First-principles data

| compound | case | functional | remark | ground-state q<sub>Bader</sub>(O) [e] | Bader charge on O in the core-hole state, including the charge of the hole [e] |
|---|---|---|---|---|---|
| amorphous SiO<sub>2</sub> after drying, with 1.4 free OH/nm² and exposed, strained Si centers | surface O atom (bonded to Si, and to Si of the adsorbate; 0.1 Å below the adsorbate-free surface's top heavy atom) beside the adsorbed product of the step O-H* + SiMe3(NMe2) → O-SiMe3* + HNMe2, at a coverage of 0.69/nm² | r2SCAN on r2SCAN+rVV10 geometries | one small patch, and a learned potential made the glass; the surface is metastable, as it has a lower form; the product may have lower forms | -1.64 | -0.91 |